First-principles data

PBE gives CoNiCu2 in Pmm2, no. 25 a magnetic moment of 0.5 μB per atom.